Simulation summary

formula & symmetry & method & absorption of a small sphere in water (400 to 700 nm) [μm²/μm³] & absorption of a small sphere in water (700 to 1350 nm) [μm²/μm³] \\
\hline
orthorhombic W$_{2}$B$_{3}$ & Imm2 & r2SCAN & 13 & 5.2 \\
cubic Sc$_{6}$In$_{2}$CO & Fm$\bar{3}$m & r2SCAN & 14 & 3.3 \\
monoclinic La$_{3}$Pt$_{2}$Zn$_{4}$ & C2/m & r2SCAN & 28 & 3.9 \\
tetragonal Sr$_{2}$Zn$_{4}$Ge$_{3}$Bi & P$\bar{4}$m2 & r2SCAN & 11 & 6.1 \\
rhombohedral Co$_{2}$AuSn$_{4}$ & R$\bar{3}$m & r2SCAN & 12 & 5.4 \\
orthorhombic La$_{2}$SiN$_{3}$ & Cmce & r2SCAN & 7.6 & 23 \\
Ti6RuAl & C2/m & r2SCAN & 12 & 4.3 \\
La2Pd2Pt4Si & I4/mmm & r2SCAN & 16 & 4.9 \\
trigonal Zr$_{2}$CuAuGa$_{2}$ & P3m1 & r2SCAN & 13 & 4.0 \\
hexagonal HfZrSi & P$\bar{6}$2m & r2SCAN & 16 & 3.6 \\
YNi3As2 & P-3m1 & r2SCAN & 19 & 9.9 \\
monoclinic Y$_{6}$Ge$_{2}$SiTe$_{3}$ & C2/m & r²SCAN+rVV10 & 14 & 5.4 \\
tetragonal MgTaN$_{2}$ & P4/mmm & r2SCAN & 40 & 5.1 \\
tetragonal Hf$_{2}$NiPdCu$_{2}$Ga$_{2}$ & P$\bar{4}$m2 & r2SCAN & 14 & 5.1 \\
tetragonal Ca$_{2}$MgPt$_{4}$Si$_{3}$ & P$\bar{4}$m2 & r2SCAN & 27 & 6.2 \\
monoclinic IrPd$_{2}$Ga$_{8}$ & C2/m & r2SCAN & 14 & 3.9 \\